Cu₄Ga₂HfSc in P4/mmm, No. 123 | MACE-MPA-0 (machine-learned potential) | formation energy per atom: -0.16 eV atom⁻¹
scandium dioxide in Fm3̄m, No. 225 | RPA@r2SCAN | formation energy per atom: -2.75 eV atom⁻¹
As₂Ba₃N in P6̄2m, No. 189 | rMS-RPBEl | formation energy per atom: -0.75 eV atom⁻¹
CuPt₈ in I4/mmm, No. 139 | PET-OMat-S (machine-learned potential) | formation energy per atom: -0.05 eV atom⁻¹
Hf₂NbTe₆ in P3̄1c, No. 163 | PET-OMat-S (machine-learned potential) (remark: doubtful: it includes the strain energy of another functional's geometry) | formation energy per atom: -0.67 eV atom⁻¹
NpCuNO in P4/nmm | DFT-PBEsol | formation energy per atom: -1.04 eV atom⁻¹
S₇Sn₂Zn₅ in R3m, No. 160 | DFT-HSE06 | formation energy per atom: -0.72 eV atom⁻¹
Cl₆K₂Pu in C2/m, No. 12 | DFT-PBEsol | formation energy per atom: -1.94 eV atom⁻¹
Br₄Cs₂I₂S in I4/mmm, No. 139 | DFT-HSE06 | formation energy per atom: -0.84 eV atom⁻¹
ClGa₂IS₂ in Pmm2, No. 25 | r2SCAN+rVV10 | formation energy per atom: -0.83 eV atom⁻¹
ZrCuSn in Pnma | DFT-PBEsol | formation energy per atom: -0.46 eV atom⁻¹
Al₄CuMnSe₈ in R3m, No. 160 | DFT-PBEsol | formation energy per atom: -0.69 eV atom⁻¹
Ag₂O₄PbSi in I4̄, No. 82 | r2SCAN+D3(BJ) (remark: doubtful: it includes the strain energy of another functional's geometry) | formation energy per atom: -1.46 eV atom⁻¹
Ag₃Pt₅ in R3̄m, No. 166 | DFT-HSE06 (remark: doubtful: it includes the strain energy of another functional's geometry) | formation energy per atom: -0.07 eV atom⁻¹
Cr2OSBr2 in Pmmn | r2SCAN+rVV10 | formation energy per atom: -1.35 eV atom⁻¹
CdO₂Sr₂Te₂Zn in P3m1, No. 156 | MACE-MPA-0 (machine-learned potential) | formation energy per atom: -1.65 eV atom⁻¹
BRu₆Sc₂ in Fm3̄m, No. 225 | DFT (LDA) (remark: doubtful: it includes the strain energy of another functional's geometry) | formation energy per atom: -0.20 eV atom⁻¹
MgPb₄Se₄Te in R3m, No. 160 | LAK (remark: doubtful: it includes the strain energy of another functional's geometry) | formation energy per atom: -0.67 eV atom⁻¹
C2H6Hg in P21/c | r2SCAN+D3(BJ)-ATM+SOC | formation energy per atom: -0.07 eV atom⁻¹
Ba₃N₃W in Cmcm, No. 63 | DFT-r2SCAN | formation energy per atom: -0.92 eV atom⁻¹
Co5Si3 in Cmmm | DFT-PBEsol | formation energy per atom: -0.58 eV atom⁻¹
CdMgTe₆Zn₄ in P3m1, No. 156 | SevenNet-l3i5 (machine-learned potential) | formation energy per atom: -0.54 eV atom⁻¹
Br₂ClCs₂IPd in Pm, No. 6 | PET-OMat-S (machine-learned potential) | formation energy per atom: -1.36 eV atom⁻¹
Y2NiAl4Si2 in I4/mmm | WC (remark: doubtful: it includes the strain energy of another functional's geometry) | formation energy per atom: -0.66 eV atom⁻¹
AsCaPd in P6̄m2, No. 187 | DFT-r2SCAN | formation energy per atom: -1.06 eV atom⁻¹
LaFeC2 in Cc | DFT-PBEsol | formation energy per atom: -0.24 eV atom⁻¹
K₂MgSe₃SiTe in Cm, No. 8 | DFT-r2SCAN | formation energy per atom: -1.12 eV atom⁻¹
Se₆SnTaZr in Cm, No. 8 | rVV10 | formation energy per atom: -0.76 eV atom⁻¹
As₂CaLi₄ in R3̄m, No. 166 | DFT-HSE06 | formation energy per atom: -0.97 eV atom⁻¹
H₄Rb₂Zn in I4/mmm, No. 139 | DFT-r2SCAN | formation energy per atom: -0.17 eV atom⁻¹
Co₈MoTiW₂ in P3m1, No. 156 | DFT-PBEsol | formation energy per atom: -0.10 eV atom⁻¹
C₃SiTaZr₅ in P3m1, No. 156 | DFT-r2SCAN | formation energy per atom: -0.61 eV atom⁻¹